DFT results

At the r²SCAN on HSE06 geometries level, a Cu substitutional (Cu_Ge) in Ge (at the measured lattice, charge -2, spin 1/2, about Cs symmetry, nucleus: Ge with 4 Ge at 2.45 Å, 4.09 Å from the atom with the most spin, mean of 3 alike) (remark: probably depends on the cell's size; sensitive to the k-mesh; the isotropic part lacks core polarization) shows an isotropic ⁷³Ge hyperfine coupling a of -5.29 MHz and an axial ⁷³Ge hyperfine coupling b (A∥ = a + 2b) of -1.19 MHz.

At the hybrid DFT (HSE06) level, interstitial vanadium (V, which isn't a vacancy) in zinc-blende SiGe (F-43m) (an ordered alloy, charge +2, spin 3/2, about Td symmetry, nucleus: Ge with 4 Si at 2.39 to 2.40 Å, 4.91 Å from the atom with the most spin, mean of 4 alike) (remark: the isotropic part lacks core polarization) shows an isotropic ⁷³Ge hyperfine coupling a of -3.38 MHz and an axial ⁷³Ge hyperfine coupling b (A∥ = a + 2b) of -0.39 MHz.